- CrCo2PdN (P4/mmm): r2SCAN reflectance R at λ = 589 nm 51.79 %, index of refraction n for 589 nm light 3.072, k (589 nm) 2.985, index of refraction n for 193 nm light 1.423, k (193 nm) 1.777
- Pt4Ag3Sn (I4/mmm), -1.2% biaxial strain in the (110) plane: PBEsol reflectance R at λ = 589 nm 57.64 %, index of refraction n for 589 nm light 2.664, k (589 nm) 3.425, index of refraction n for 193 nm light 1.614, k (193 nm) 1.676
- Ti₂Co₃Ni₂Al₃ (P4mm, No. 99), at 8 GPa: r2SCAN (remark: doubtful: the cells may be in different spin or electronic states, so their differences needn't come from the stated change) reflectance R at λ = 589 nm 44.17 %, index of refraction n for 589 nm light 3.178, k (589 nm) 2.305, index of refraction n for 193 nm light 1.689, k (193 nm) 2.191
- Zr₄Ru (R3̄m, No. 166): BEEF-vdW reflectance R at λ = 589 nm 58.68 %, index of refraction n for 589 nm light 3.584, k (589 nm) 3.699, index of refraction n for 193 nm light 0.850, k (193 nm) 2.299
- ThCuPO (P4/nmm, No. 129), +2% biaxial strain in the (110) plane, other dimensions held: PBEsol reflectance R at λ = 589 nm 44.90 %, index of refraction n for 589 nm light 4.470, k (589 nm) 1.590, index of refraction n for 193 nm light 2.142, k (193 nm) 2.192
- Hg3CdS4 (P-43m): PBEsol reflectance R at λ = 589 nm 27.11 %, index of refraction n for 589 nm light 2.998, k (589 nm) 0.684, index of refraction n for 193 nm light 2.103, k (193 nm) 1.376
- Hf₂RhPd₃ (P4mm, No. 99): r2SCAN reflectance R at λ = 589 nm 38.91 %, index of refraction n for 589 nm light 2.821, k (589 nm) 1.968, index of refraction n for 193 nm light 1.520, k (193 nm) 2.484
- TaPt (Pm3̄m, No. 221): SCAN reflectance R at λ = 589 nm 85.12 %, index of refraction n for 589 nm light 0.701, k (589 nm) 3.993, index of refraction n for 193 nm light 2.633, k (193 nm) 2.237